DFT results

PBEsol on HSE06 geometries run on GeO2 layer on the (001) surface of germanium, O vacancy (charge 0; 2.6 Å into the amorphous GeO2 from the interface; nearest its centre are Ge at 1.5 Å, Ge at 1.6 Å and O at 2.5 Å) in a stack (remark: atoms' shifts narrowly missed their lab check; one small model of the interface) finished: mean defect-induced chemical shift of the oxygen 1s binding energy (initial state, 3 atoms at 2.9 Å from the defect centre) = -0.11 eV, initial-state O 1s BE with the defect minus that without it, for one atom 3.2 Å from the defect center = 0.13 eV, initial-state O 1s BE with the defect minus that without it, for one atom 3.3 Å from the defect center = 0.03 eV, initial-state O 1s BE with the defect minus that without it, for one atom 3.4 Å from the defect center = 0.05 eV, initial-state Ge 2p BE with the defect minus that without it, for one atom 3.5 Å from the defect center = 0.10 eV, initial-state Ge 2p BE with the defect minus that without it, for one atom 3.6 Å from the defect center = -0.13 eV
r²SCAN+rVV10//rev-vdW-DF2 run on Al(C2H5)3 coadsorbed with a pre-existing acetylacetonate adlayer (2.4 acac per nm²) on an Al/Ni-terminated NiAl(110) slab, 1.64 nm² cell, acac: acetylacetonate (remark: the same calculation in rev-vdW-DF2 missed its lab check on clean surfaces; the clean surface's cell may differ in width; it binds differently on the clean surface) finished: ΔE_ads relative to the clean surface (positive = weaker adsorption) = 0.26 eV
r²SCAN+rVV10 run on rearranged OH-bearing amorphous Al2O3 slab with 5.4 Cl atoms per nm² in place of OH, reaction OH(surface) + HCl(g) → Cl(surface) + H2O(g), 1.11 nm² cell (remark: not checked against measurements; a rebuilt layer, which a real surface needn't reach; one patch of a glass that a learned potential made) finished: coverage-averaged reaction energy, 3.6 nm⁻² → this coverage = 0.43 eV
r²SCAN ΔSCF on r²SCAN+rVV10 geometries run on hydroxylated β-Ga2O3(010), with 5.8 terminal OH and 5.8 bridging OH per nm², C atom (in C4H13N2OSn; bonded to 3 H and N; one of 4 alike) of the adsorbed product of the step O-Sn(NMe2)3* + H2O → O-Sn(NMe2)2(OH)* + HNMe2 (earlier: Sn(NMe2)4 binds at O-H and loses NMe2 as HNMe2), coverage 0.73 per nm² (remark: not checked against measurements; the product may have lower forms) finished: carbon 1s binding energy minus that of carbon bonded to 3 hydrogen atoms and one nitrogen atom in gaseous Sn(NMe2)4 = -0.13 eV, initial-state shift ΔE_init(C 1s) relative to C bonded to 3 H and N in a free Sn(NMe2)4 molecule = 0.60 eV, final-state (screening) part of the C 1s shift relative to C bonded to 3 H and N in gaseous Sn(NMe2)4 = -0.73 eV
ωB97M-V/SMD//B3LYP-D4 run on second transition state in the aqueous cleavage of the Ti-N bond of TiF3-NH2 (a cluster model of the oxidised surface of a nitride of Ti) by H2O2 (keeping its O-O bond), 3 further explicit waters, etchant at 1 mol/L, a path on which the metal first binds the new group; at this point: 3 H transfers finished: Wiberg bond index of the Ti–N bond to the leaving group = 0.33, charge of the central Ti in Knizia's intrinsic atomic orbital scheme = 1.58 e, IAO partial charge of the leaving nitrogen atom = -0.79 e
HSE06-D3(BJ)//r²SCAN+rVV10 run on (110) facet of CuCl, ligand transfer Cl* + SiI(CH3)3 → I* + SiCl(CH3)3, which hands I to a top Cu atom (originally bonded to 3 Cl), 1.60 nm² cell (remark: r2SCAN+rVV10 missed its lab check on barriers; the whole slab distorted, so it may not be the real surface) finished: intrinsic barrier from the adsorbed state = 1.24 eV, relative energy of the transition state, with the separated reactants as zero = 0.28 eV, activation energy of the reverse reaction, measured from the adsorbed products = 0.95 eV, overall energy barrier, desorption included (largest energy rise from any state to any later state) = 1.24 eV
r²SCAN+rVV10 run on Be-doped wurtzite ZnO with Be on 25% of cation sites, (0001) film at 0% biaxial strain, one quasi-random Zn36Be12O48 cell, uniform polarization reversal through the layered hexagonal structure finished: saddle-point volume per cation site = 20.59 Å³, saddle-point c/a ratio = 1.614, theoretical energy band gap (at the transition state) = 2.13 eV
rev-vdW-DF2 run on SiHI2 on tetragonal WSi2(112), Si-terminated, precovered with CH3 (4.8 nm⁻²), 1.24 nm² cell (remark: this method missed its lab check on clean surfaces; the surface itself rearranges; the layer rearranges into a higher form than its reference, and a lower one may exist) finished: formation energy w.r.t. HI(g) + SiH4(g) + H2(g) = -1.53 eV
DFT (r2SCAN) run on Ga-on-As substitution close to the Al2O3/In0.5Ga0.5As(001) interface, In0.5Ga0.5As cation-terminated, 2.6 Å into the In0.5Ga0.5As from interface 1, the upper cation-terminated (001) face of In0.5Ga0.5As against Al2O3, at a site bonded to 2 Ga + 2 In (remark: one site in one model; includes a wider rearrangement of the stack; not converged with the cell's size; the same calculation in HSE06 missed its lab check) finished: effective Hubbard correlation energy U of the defect at charge -1 = -0.12 eV
DFT (PBEsol) run on hexagonal La2O3 (space group P-3m1), interstitial Br, in the lowest form on its migration path (remark: not checked against measurements) finished: relaxation volume in charge state +1 with the Fermi level at the valence band maximum = 36.2 Å³, ΔV_rel (q = +1, EF = EC) = 36.5 Å³
hybrid DFT (HSE06) run on oxygen vacancy with 2 incorporated hydrogen atoms near the interface of amorphous HfO2 on amorphous SiO2, 1.5 Å into the amorphous SiO2 from interface 1 (remark: one site in one model; includes a wider rearrangement of the stack; this method missed its lab check) finished: trap energy ET − EV for the +2/0 transition, with respect to the a-HfO2 valence band = 3.22 eV
r²SCAN on HSE06 geometries run on 3C-SiC (space group F-43m), interstitial Si, 3C polytype, charge +3, spin 1/2, about C3v symmetry, nucleus: Si with 4 C at 1.81 to 2.00 Å and 1 Si at 2.38 Å, 2.38 Å from the atom with the most spin, mean of 3 alike (remark: the cell is far too small for this state; the isotropic part lacks core polarization) finished: Fermi-contact hyperfine coupling a for silicon-29 = -2.29 MHz, anisotropic HF interaction constant b for ²⁹Si (defined by A∥ = a + 2b) = -0.45 MHz
LAK on r²SCAN geometries run on cubic ZnS (F-43m) containing 1.6×10²¹ cm⁻³ substitutional Cl on S sites (6.25% site fraction), periodic array of neutral dopants, at the undoped r2SCAN lattice, no spin-orbit coupling (remark: not checked against measurements) finished: electron–dopant coupling strength (RMS matrix element × cell volume, Δk = 1.17 Å⁻¹, 1.21 eV from the CB edge) = 42 eV Å³
r²SCAN with semicore states run on amorphous In-Ga-Zn-O (In:Ga:Zn = 4:1:1), O atom (bonded to 2 In and 1 Ga at 1.85 to 2.49 Å), defect-free, quenched sample 7 (remark: such values missed their lab check; a learned potential made the glass) finished: electric quadrupole coupling constant C_Q of the O-17 nucleus = 4.18 MHz
ωB97X-D3(BJ) run on the gas-phase reaction MoCp2 + SiF(OH)(OSiH3)2 → MoH(OSiF(OSiH3)2)Cp2, second reactant: a molecular model of a silanol beside a fluoride; surface modeled: silica finished: net atomic charge of Mo in the product from Hirshfeld population analysis = 0.51 e
RPBE//rev-vdW-DF2 run on AlI2* + CuCl* → AlClI2* + Cu* step on the (101) facet of θ-phase CuAl2 with Al/Cu termination (remark: the saddle is only one stage's, and another may be higher; DFT didn't follow the whole path) finished: ETS − EIS, with the reactants adsorbed separately as the initial state = 0.17 eV